Simulation summary

* trigonal Mg4La2Ca3 in P-3m1: r²SCAN formation enthalpy -0.06 eV atom⁻¹
* orthorhombic CuRh5W4 in Pmmm: r²SCAN formation enthalpy -0.13 eV atom⁻¹
* usovite-type Fe2CoCaBa2F14: r²SCAN+U formation enthalpy -3.35 eV atom⁻¹
* tetragonal BiAc2N in P4/nmm: r²SCAN+rVV10 formation enthalpy -1.41 eV atom⁻¹
* tetragonal TlAu4RbP2 in I-4: r²SCAN+rVV10 formation enthalpy -0.16 eV atom⁻¹
* trigonal ordered Cs1.5K0.5WS4 in P-3m1: r²SCAN+rVV10 formation enthalpy -1.16 eV atom⁻¹
* cubic GaMnCrMo in F-43m: r²SCAN formation enthalpy 0.02 eV atom⁻¹
* cubic Pb3RaBr8 in Pm-3m: r²SCAN+rVV10 formation enthalpy -1.36 eV atom⁻¹